Task: estimate the PET-OMat-S (machine-learned potential) result for Mo3Cr2 (P4/mmm) (uniaxial strain ∥ [001]: +2.4%, transverse dimensions constant).
Answer: strain energy 10.17 meV atom⁻¹ and uniaxial stress (+ tensile, − compressive) 9.324 GPa

Q: What does MACE-MPA-0 (machine-learned potential) give for BeCu4S5 (R3m) (-1% biaxial strain parallel to (11-20))?
A: The strain energy is 1.347 meV atom⁻¹ and the avg. in-plane stress (+ = tension) is -1.253 GPa.

Task: estimate the MACE-MPA-0 (machine-learned potential) result for CoNiAgCu (Pmm2) (under uniaxial strain of -1% in the [001] direction).
Answer: strain energy 0.637 meV atom⁻¹ and uniaxial stress (+ tensile, − compressive) -1.575 GPa

Q: What does SevenNet-l3i5 (machine-learned potential) give for Mn3AlB4 (Pmmm) (-2% biaxial strain parallel to (001)) (remark: doubtful: it relaxed to a cell whose proportions differ from the given one's by over 8%)?
A: The strain energy is 8.219 meV atom⁻¹ and the avg. in-plane stress (+ = tension) is -7.716 GPa.